First-principles data

Formula, Space group, Method, Result
rhombohedral BaHf(BO3)2, "R-3, No. 148", DFT-r2SCAN, hydrogenic donor binding energy 241.1 meV; orbit radius of a donor electron in the hydrogenic model 2.8 angstrom; static permittivity εs in the screened Coulomb potential of a point charge 12.8
NaCl-type GaN, -, DFT-r2SCAN, hydrogenic donor binding energy 1.4 meV; orbit radius of a donor electron in the hydrogenic model 95.5 angstrom; static permittivity εs in the screened Coulomb potential of a point charge 52.5
stannite Ag2ZnGeS4, -, DFT-r2SCAN, hydrogenic donor binding energy 30.3 meV; orbit radius of a donor electron in the hydrogenic model 25.4 angstrom; static permittivity εs in the screened Coulomb potential of a point charge 9.4
rhombohedral ordered Mg0.75Hg0.25Te, "R3m, No. 160", r²SCAN+rVV10, hydrogenic donor binding energy 19.8 meV; orbit radius of a donor electron in the hydrogenic model 36.9 angstrom; static permittivity εs in the screened Coulomb potential of a point charge 9.8
cubic ordered CdSe0.75S0.25, "P-43m, No. 215", r²SCAN+rVV10, hydrogenic donor binding energy 16.4 meV; orbit radius of a donor electron in the hydrogenic model 45.4 angstrom; static permittivity εs in the screened Coulomb potential of a point charge 9.7
MgCd2Se3, Cmc21, DFT-r2SCAN, hydrogenic donor binding energy 30.9 meV; orbit radius of a donor electron in the hydrogenic model 27.2 angstrom
orthorhombic Zn3TeS2, "Cmc21, No. 36", DFT-r2SCAN, hydrogenic donor binding energy 26.9 meV; orbit radius of a donor electron in the hydrogenic model 28.3 angstrom; static permittivity εs in the screened Coulomb potential of a point charge 9.4
monoclinic Cu2GaAlTe4, "C2, No. 5", r²SCAN+rVV10, hydrogenic donor binding energy 12.4 meV; orbit radius of a donor electron in the hydrogenic model 50.1 angstrom; static permittivity εs in the screened Coulomb potential of a point charge 11.6